Simulation summary

At the DFT-r2SCAN level, the point defect Cu$_{i}$ in Wadsley–Roth Nb$_{9}$VO$_{25}$ shows a change in cell volume induced by one extra copper atom of 8.7 Å^3 and a ΔM$_{tot}$ of the cell on adding one Cu atom of 0.00 μB.

At the DFT-r2SCAN level, Fe$_{7}$Co$_{8}$Te$_{2}$ [P4mm, no. 99] shows a formation energy of -0.1 eV atom⁻¹.

At the the study of a defect (r²SCAN, against HSE06's band edges) level, interstitial H in HgCdTeSe [R3m] shows a mid-gap defect formation energy in the most favourable chemical-potential limit of 1.10 eV.

At the DFT-r2SCAN level, Pd$_{2}$Pt$_{2}$Cu [P-3m1, no. 164] shows a net spin moment of 0.0 μ_B/atom.

According to DFT-r2SCAN, Ag3Al2O4 [P-3m1] has an atomic volume of 12 A^3/atom.

According to r²SCAN+rVV10, Li$_{2}$TaVO$_{6}$(11-20) surface [R3, no. 146] (remark: about 0.4 eV less on a face of like energy; a learned potential puts a cut that couldn't be used 0.21 J/m² lower) has an ionization energy (IE) calculated with a semilocal XC functional of 8.12 eV and a depth of the conduction band minimum below the vacuum level in semilocal DFT of 5.34 eV.

According to DFT-r2SCAN, VNi [Pmm2, no. 25] (remark: the magnetic order is undecided) has a maximum local magnetic moment of 0.81 μB, a magnetisation μ$_{0M}$ of 0.30 T and a spin polarization ratio at the Fermi energy (absolute value) of 0.00 %.

According to DFT-HSE06, BaPbAl$_{4}$O$_{2}$(BO$_{3}$)$_{4}$ [P-1, no. 2] has a computed band gap E$_{g}$ of 5.4 eV.

According to DFT-r2SCAN, NaSrSmO$_{3}$(103) surface [Imm2, no. 44] has a γ$_{surf}$ of 0.7 J/m^2.

At the r²SCAN+rVV10 level, the (11-26) surface of Tl2S3 [R-3m] (remark: perhaps lowered by a distortion) shows a γ$_{surf}$ of 0.4 J/m^2.

At the r²SCAN+rVV10 level, Ra$_{3}$SnSi$_{3}$Se [C2/m, no. 12] shows a density of 5.87 g/cm3, a formation energy ΔE$_{cp}$ relative to the most competing phases of 13 meV per atom and a cohesive energy E$_{c}$ of 4.09 eV atom⁻¹.

At the r²SCAN+U level, Co7AuAs16O48 [P1] shows a shear modulus of elasticity of 79 GPa and an elastic modulus of 204 GPa.

At the DFT-r2SCAN level, In2AlP3 [Cmc21] shows an atomic volume of 24 A^3/atom.

At the DFT-r2SCAN level, NaBiSiO5 [P-1] shows a shear modulus of elasticity of 46 GPa and an elastic modulus of 117 GPa.

According to RPBE, the (20-1) surface of WAs2 [C2/m] (slab: large) has a ΔE_C (RPBE) of 2.78 eV, a ΔE_O (RPBE) of 0.60 eV and a RPBE adsorption energy difference E$_{ads}$(C) − E$_{ads}$(O) of 2.17 eV.

According to DFT-r2SCAN, Pd$_{5}$Au$_{4}$Sn(010) surface [Cmmm, no. 65] has a γ$_{surf}$ of 1.1 J/m^2.

According to DFT-r2SCAN, La$_{5}$InN$_{4}$(10-18) surface [P6$_{3}$/mmc, no. 194] has a workfunction of 2.3 eV.

At the DFT-HSE06 level, WSiO5 [I4/m] shows a computed smallest valence-to-conduction band separation at the same k-point of 3.54 eV.

At the G₀W₀@r²SCAN (with r²SCAN's spin-orbit coupling added) level, Mg$_{3}$Sb$_{2}$As$_{2}$O$_{6}$F$_{6}$ [Fmm2, no. 42] shows a computed lowest direct G₀W₀ quasiparticle gap including SOC of 6.12 eV and a computed G₀W₀+SOC gap difference E$_{g}$(direct) − E$_{g}$(fundamental) of 0.00 eV.

At the DFT-r2SCAN level, Zr$_{2}$WRe$_{3}$(01-15) surface [R-3, no. 148] shows a γ$_{surf}$ of 3.1 J/m^2.

At the DFT-r2SCAN level, Li$_{8}$Sr$_{8}$Mg$_{2}$Ga$_{8}$Al$_{13}$SiN$_{31}$ [P1, no. 1] shows a density of 4.27 g/cm3, a formation energy ΔE$_{cp}$ relative to the most competing phases of 43 meV per atom and a cohesive energy E$_{c}$ of 4.64 eV atom⁻¹.

At the r²SCAN+rVV10 level, BaPb$_{2}$TeSe$_{2}$(01-13) surface [P-3m1, no. 164] shows a γ$_{surf}$ of 0.4 J/m^2.

According to DFT-r2SCAN, ZrIrGa$_{2}$(041) surface [Cmcm, no. 63] has a workfunction of 4.2 eV.

At the DFT-r2SCAN level, CsHf$_{5}$N$_{6}$ [R-3m, no. 166] shows a computed band gap E$_{g}$ of 0.0 eV.